Crystal	System	Functional	Result
HCOOH adsorbed on a free monolayer of h-BN	coverage 0.74 per nm², intact	r2SCAN+rVV10	shortest O-H···N hydrogen bond length, from adsorbate H to acceptor N 2.09 Å; largest Δr(O–H) upon adsorption 0.010 Å; largest Δr(C–O) upon adsorption -0.007 Å; largest Δr(C–H) upon adsorption 0.001 Å
m-HfO2	zirconium-silicon pair (Zr_Hf–Si_Hf), charge -1, spin 1/2, about C1 symmetry, nucleus: O with 1 Si at 1.67 Å and 2 Hf at 2.11 to 2.19 Å, 1.67 Å from the atom with the most spin	HSE06	site-projected net spin of p character (PAW sphere) 0.036 electrons